First-principles data

Formula	Case	Functional	Remark	Result
H interstitial in an amorphous Sn-Zn mixed oxide (Sn:Zn = 1:1 by moles of metal)	q = -1, H–Sn = 1.69 Å, nearest O at 2.37 Å from H	r²SCAN	a learned potential made the glass; this method's wavenumbers just missed their lab check	highest harmonic wavenumber of H 1985 cm-1; Bader charge of H -0.24 e
hydroxylated (-111) surface of monoclinic HfO2 with 2.3 terminal OH/nm² and 2.3 bridging OH/nm²	band of the antisymmetric Hf-O stretch of O bonded to four Hf (mixed with the symmetric Hf-O stretch of OH bonded to two Hf; Hf-O stretch of O bonded to C and Hf; one mode per cell) at the reacting site after the step O-H* + Hf(OMe)4 → O-Hf(OMe)3* + MeOH, slab model with a cell area of 1.3 nm²	r2SCAN+rVV10	the product may have lower forms; less sure, as it couples to atoms that were held	share of the named motion in the band 30 %